tetragonal BaY2S2 in I4/mmm | r2SCAN meta-GGA | volume: 29.2 Å^3/atom
tetragonal V4Mo3 in I4/mmm | r2SCAN meta-GGA | volume: 14.2 Å^3/atom
LiNbO3-type ZnGeO3 in R3c, -1.6% biaxial strain in the (11-20) plane | DFT (PBEsol) | volume: 9.4 Å^3/atom
orthorhombic Cd3MgO4 in Cmmm | DFT (PBEsol) | volume: 12.2 Å^3/atom
orthorhombic Nb7C2N5 in Immm, +1% (010) biaxial strain | r2SCAN meta-GGA | volume: 11.1 Å^3/atom
Ti4GaC3 MAX phase | GFN1-xTB (tight binding) | volume: 11.3 Å^3/atom
tetragonal K2Na2PoSe in P4/nmm | PET-MAD-S 1.6+D3(BJ) (machine-learned potential) | volume: 31.6 Å^3/atom
monoclinic Ir8Ni3 in C2/m | r2SCAN meta-GGA | volume: 13.4 Å^3/atom